Calculated properties

ωB97M-V//ωB97X-D3(BJ) gives gaseous NiCp2⁺ (cation of: bis(cyclopentadienyl)nickel) (remark: a structure keeps a stray imaginary mode) a ground-state spin multiplicity of 2.
r2SCAN + transition-state theory with r2SCAN vibrations gives the Al vacancy on Al-terminated D513 Cu2Al3(0001) (ideal cut) (remark: this method missed its lab check on pure metals' adatoms; another, rearranged cut of this plane is lower; this ideal face wouldn't be stable in equilibrium) a log10 of the defect's own diffusion coefficient in cm²/s at 300 °C of -7.1, a log10 of the surface mass-transport diffusivity δD in cm³/s at 100 °C (stoichiometric crystal) of -37.4, a log10 of the surface mass-transport diffusivity δD in cm³/s at 300 °C (stoichiometric crystal) of -27.4 and a log10 of the surface mass-transport diffusivity δD in cm³/s at 400 °C (stoichiometric crystal) of -24.6.
RPBE//r2SCAN+rVV10 gives the reaction SiH2Cl* + H* → SiH2* + HCl(g) (elimination from an adsorbed fragment; the group's Cl leaves with the other site's H, and its Si atom bonds to that site) at an atom of a step's edge and the lower terrace's nearest (Si-SiH2Cl and C-H) on otherwise H-covered 4H-SiC(000-1) with bilayer steps (2.62 nm² cell) (remark: not checked against measurements) a reaction energy (to the separated products) of 1.46 eV, a reaction energy (to the adsorbed products, before desorption) of 1.47 eV and a desorption energy of the gaseous product of -0.01 eV.
ωB97M-V//PBE0-D3(BJ) predicts that the gas-phase reaction ZrCl(OiPr)3 → ZrCl(OiPr)2 + OiPr (remark: not checked against measurements) has a bond dissociation enthalpy at 298 K of 484.0 kJ/mol, a Gibbs energy of reaction at 298 K and 1 bar of 427 kJ/mol, a Gibbs energy of reaction at 500 K and 1 bar of 385 kJ/mol and a Gibbs energy of reaction at 700 K and 1 bar of 343 kJ/mol.
transition-state theory on ωB97M-V//r2SCAN+rVV10 gives the reaction O-H* + Mo(NtBu)2(NMe2)2 → O-Mo(NtBu)2(NMe2)* + HNMe2 (Mo(NtBu)2(NMe2)2 = bis(tert-butylimido)bis(dimethylamido)molybdenum) at a full inhibitor layer of acetic acid (bound by AcOH + OH* → C2H3O2* + H2O; 3.4 per nm²) on amorphous SiO2 with 4.1×10¹⁴ OH/cm² (1.45 nm² cell, gas at 10 Pa) (remark: not checked against measurements; an unconfirmed saddle; one patch of a glass that a learned potential made; the slab has a lower form; with estimated vibrations) a Arrhenius activation energy of the reaction from the adsorbed state (250 °C) of 0.61 eV, a log10 of the rate constant of the reaction from the adsorbed state in s⁻¹ (250 °C) of 5.6 and a log10 of the reaction probability per collision (250 °C) of -6.5.
rev-vdW-DF2 gives the reaction Ru(chd)(CO)* → Ru(CO)* + chd* on Al-terminated RuAl(100) (chd: 1,3-cyclohexadiene) (remark: this method puts whole depositions too far uphill) a reaction energy (each species adsorbed separately) of 0.67 eV.
B3LYP-D4/C-PCM predicts that the third transition state in the aqueous cleavage of the B-O bond of B(OH)2-OSi(OH)3 (a cluster model of borosilicate glass) by two HF (3 further explicit waters, etchant at 1 mol/L, its parts already together, associative path; at this point: B-O breaks and 3 H transfers) has a B-O distance (bond to the leaving group) of 1.972 Å and a magnitude of the imaginary frequency of 203 cm-1.
ωB97M-V/SMD//B3LYP-D4 predicts that the aqueous cleavage of the W-O bond of WO2(OH)-OWO2OH (a cluster model of WO3) by HO2⁻ (keeping its O-O bond) (3 further explicit waters, etchant at 1 mol/L, a path on which the metal first binds the new group) (remark: this method missed its lab check; the change with temperature is unreliable; rough, as its top isn't a saddle; the metal has fewer neighbors than in many solids, so may react far more easily than its film; the metal may hold too few waters; ωB97M-V's barriers on metals are below measured ones; forms with a further bridge, which can be much lower, were left out) has a Gibbs energy barrier at 80 °C (largest rise from the reactants or any minimum reached first) of 27.5 kJ/mol and a log10 of the Eyring rate per bond in s⁻¹ (80 °C, 1 mol/L of etchant) of 8.8.